Calculated properties

| Crystal | Case | Theory | Remark | Result |
|---|---|---|---|---|
| adsorbate-free Mo(110) | surface Mo atom (bonded to H and 10 Mo, and to C of the adsorbate; level with the adsorbate-free surface's top heavy atom; one of 3 alike) beside intact adsorbed (2,4-dimethylpentadienyl)(ethylcyclopentadienyl)ruthenium, coverage 0.89 per nm² | r2SCAN ΔSCF on r2SCAN+rVV10 geometries | its lab check passed, but had no case like this; partly dissociated, with a bond stretched by over 18% | molybdenum 3d5/2 electron binding energy below the Fermi level after calibration against a single experimental peak 227.68 eV; E_B(Mo 3d5/2) − E_B(substrate Mo 3d5/2) -0.21 eV; initial-state part of BE(Mo 3d5/2) − BE(substrate Mo 3d5/2) -0.12 eV; final-state contribution to the Mo 3d5/2 core-level shift relative to the substrate peak -0.09 eV |
| a-HfO2 (6.7 OH/nm²) | Mo atom (in ClMoO2; bonded to 2 O and Cl, and to 2 O of the surface) of the adsorbed product of the step O-H* + MoO2Cl2 → O-MoO2Cl* + HCl, coverage 0.84 per nm² | PBEsol ΔSCF on r2SCAN+rVV10 geometries | its lab check passed, but had no case like this; one small patch, and a learned potential made the glass; its calibration, in a metal, may not carry over; the product may have lower forms; less sure, as electrons probably drifted into a level that the hole pulls down; functionals disagree widely; less sure for a transition metal in a compound | Mo 3d5/2 XPS peak position on a binding-energy scale zeroed at the adsorbate-free surface's vacuum level and calibrated with one measured line 236.44 eV |
| a-InGaZnO4 (6.9 OH/nm²) | Mo atom (in ClMoO2; bonded to 2 O and Cl, and to O of the surface) of reacted MoO2Cl2 (split into ClMoO2 (on O) and Cl (on Ga)), coverage 0.86 per nm² | r2SCAN ΔSCF on r2SCAN+rVV10 geometries | its lab check passed, but had no case like this; one small patch, and a learned potential made the glass; the surface is metastable, as it has a lower form; its calibration, in a metal, may not carry over; other products may be lower; less sure, as electrons probably drifted into a level that the hole pulls down; functionals disagree widely; less sure for a transition metal in a compound | Mo 3d5/2 XPS peak position on a binding-energy scale zeroed at the adsorbate-free surface's vacuum level and calibrated with one measured line 237.48 eV |